DFT results

Sn3Si (P-4m2, tetragonal) / PBEsol / cell length a: 4.420 Å / length of lattice vector c: 6.288 Å / density ρ: 5.195 g/cm^3 / mean nearest-neighbour distance: 2.676 Å / avg. distance from Si to its 4 NNs: 2.637 Å
LiBiTe2 (I41/amd, tetragonal) / PBEsol / calculated energy band gap: 0.2 eV
ZnCdS2 (Pmmn), 4 + 4 superlattice / PBE / D(E) averaged from about 0.4 eV below to about 0.4 eV above EF: 0.090 states/eV per atom
Ni7Sn4 (P-6m2, hexagonal) / r²SCAN+rVV10 / D(E) averaged from about 0.4 eV below to about 0.4 eV above EF: 0.563 states/eV per atom
LaBiTe2F2 (P3m1, trigonal), periodic 1/1 multilayer / PBEsol / ΔEf: -1.8 eV per atom
NbWSe2S2 (P-6m2, hexagonal), periodic 2/2 multilayer / PBE+D3(BJ) (remark: doubtful) / D(E) averaged from about 0.4 eV below to about 0.4 eV above EF: 0.417 states/eV per atom
Bi2S3, 2D form, bilayer, 180° twist, S on top of S / r²SCAN+D3(BJ) / ionisation energy: 6.5 eV
Cs2CdPbF6 (Fm-3m, cubic), periodic 1/1 multilayer / PET-MAD-S 1.6 (machine-learned potential) / G_VRH: 21.67 GPa / Hill-averaged Young's modulus: 57.02 GPa / polycrystalline Poisson's ratio ν (Hill average): 0.316 / polycrystalline longitudinal sound velocity: 3.723 km s⁻¹ / shear sound speed (polycrystalline): 1.932 km s⁻¹ / θD^el: 237.2 K